Simulation summary

cubic zinc(II) sulfide, Na_Zn-V_S, charge +1
functional: r2SCAN meta-GGA
avg. Bader charge (3 S sites, 3.2 Å from defect center): -1.01 e
avg. Bader charge (3 Zn sites, 3.4 Å from defect center): 0.89 e
avg. Bader charge (6 S sites, 3.9 Å from defect center): -0.94 e
avg. Bader charge (3 S sites, 4.6 Å from defect center): -0.93 e